Computed values

When Ge on Al's site next to N on O's site in alpha-Al2O3 in R-3c (in its lowest form at each charge) is calculated with HSE06 hybrid DFT (remark: not checked against measurements), the defect relaxation volume for q = 0 is 3.3 Å3, the rate of change of formation energy with (001) in-plane biaxial tensile strain at charge 0 is -94 meV/%, the strain derivative of the defect formation energy for uniaxial stress along [100] (tensile strain positive), charge state 0, minimum over defect orientations is -42 meV/% and the highest slope of formation energy vs. tensile strain among defect orientations, uniaxial stress along [100], charge 0 is -22 meV/%.